- Co3Ge5Si (space group C2/m, No. 12), (110) surface plane: r²SCAN electron work function 4.54 eV
- Zr3P (space group P4_2/n, No. 86), (510) surface plane: r²SCAN electron work function 3.40 eV
- Sb3Te2Se2 (space group C2/m, No. 12), (201) surface plane: r2SCAN+rVV10 electron work function 4.41 eV
- α-manganese monoarsenide (space group P6_3/mmc, No. 194), (20-21) surface plane: r²SCAN electron work function 4.71 eV
- Zr6C2O (space group Pnnm, No. 58), (213) surface plane: r²SCAN electron work function 3.13 eV
- TaMoS4 (space group Pm, No. 6), (010) surface plane: r2SCAN+D4 electron work function 5.16 eV
- HfBr (space group R-3m, No. 166), (0001) surface plane: r2SCAN+rVV10 electron work function 3.00 eV
- NbNiSi (space group Pnma), (210) surface, no spin: r2SCAN+rVV10 electron work function 4.67 eV
- MnGa2 (space group P4/mmm), (100) surface: r²SCAN electron work function 4.19 eV
- face-centered cubic elemental thallium, (111) surface plane: r²SCAN electron work function 3.67 eV; vs experimental value: Tl (P63/mmc): work function 3.68 eV (photoelectric)
- Ti3Ge (space group P4_2/n, No. 86), (110) surface plane: r²SCAN electron work function 3.71 eV
- Th2MgGa2 (space group P4/mbm, No. 127), (100) surface plane: r²SCAN electron work function 3.69 eV
- tantalum triselenide (TaSe3) (space group P2_1/m, No. 11), (10-1) surface plane: r2SCAN+D4 electron work function 5.19 eV
- Cr3Al2C (space group P4132), (110) surface, no spin: r²SCAN electron work function 4.36 eV
- η′-Cu6Sn5, (102) surface plane: r²SCAN electron work function 4.46 eV
- rocksalt vanadium(IV) carbide (space group Fm-3m, No. 225), (100) surface plane: r²SCAN electron work function 4.28 eV; vs experimental value: VC (Fm-3m): work function 3.85 eV (298 K)